Computed values

compound & space group & system & functional & lowest zone-centre optic mode frequency (negative when imaginary) [cm^-1] \\
\hline
trigonal Hf$_3$S$_4$Se$_2$ & P$\bar{3}$m1, no. 164 & +1% biaxial strain in the (0001) plane & PBE+D3(BJ) & 19.85 \\